Calculated properties

VNbMo2O10 [P4mm], neutral O vacancy (next to 1 Nb), 28-atom cell, from the pure elements; r2SCAN meta-GGA; formation energy E$_{f}$: 5.46 eV
Sr$_{3}$MnN$_{3}$ [Cmcm, #63], Zn substituting for Mn (Zn$_{\mathrm{Mn}}$), 1 in 4; r2SCAN meta-GGA; a-axis length: 8.808 Å; b-axis lattice constant: 10.73 Å; lattice constant c: 5.367 Å; mean distance between the dopant and its 3 nearest neighbours: 2.011 Å; per-atom volume change ΔV/V$_{0}$: 1.202 %
Ca2MgCu2 [P-3m1], neutral Ca vacancy, 30-atom cell; r2SCAN meta-GGA; average outward movement of the atoms coordinating the defect site: -0.023 Å; maximum host-atom displacement: 0.141 Å
Mo$_{8}$Ru [I4/mmm, #139]; r2SCAN+SOC; density of states within about 0.4 eV of the Fermi energy: 0.798 states/eV per atom
ScCrS$_{3}$ [R$\bar{3}$, #148]; DFT (PBEsol); maximum local spin moment: 2.675 μB
Mg$_{6}$AuGa, thin film exposing the (100) face, about 7 Å thick ({110} on the underlying tetragonal axes), with Li for the outermost Mg; DFT (PBEsol); WF: 3.36 eV
CaNi$_{2}$F$_{6}$ [C2/m, #12]; r2SCAN meta-GGA; magnetic moment per atom: 0.44 μB/atom
BaSr$_{4}$Ca$_{8}$ [C2/m, #12], (110) surface plane, 5.2 Å film; HSE12; WF: 2.59 eV
Cu3SbSe4 [I-42m], Te substituting for Cu (site 2 of 2), 1 in 12; WC; density of states within about 0.4 eV of the Fermi energy: 0.487 states/eV per atom
AgCu2GaS4 [Pmn21], Cd substituting for Ga, 1 in 4; SG4; density of states within about 0.4 eV of the Fermi energy: 0.676 states/eV per atom
HfCoGe [P4/nmm, #129], Ga substituting for Ge (Ga$_{\mathrm{Ge}}$), 1 in 8; BEEF-vdW; density of states within about 0.4 eV of the Fermi energy: 0.728 states/eV per atom
Hf$_{3}$Ge$_{3}$N$_{8}$ [C2, #5], Al substituting for Ge (Al$_{\mathrm{Ge}}$) (site 1 of 2), 1 in 6; DFT (PBEsol); substitutional energy: -1.15 eV